Simulation summary

A C atom (in C4H11NSi; bonded to 3 H and C; one of 2 alike) of the adsorbed product of the step O-SiH2(NEt2)* + H → O-SiH(NEt2)* + H2 (earlier: SiH2(NEt2)2 binds at O-H and loses NEt2 as HNEt2) on α-cristobalite SiO2(101) with 4.9 single silanols per nm² (coverage 0.61 per nm²) was studied in PBEsol ΔSCF on r2SCAN+rVV10 geometries (remark: not checked against measurements; the product may have lower forms), where its core-level C 1s binding-energy shift (relative to C bonded to 3 H and C in gaseous SiH2(NEt2)2) equals 0.10 eV.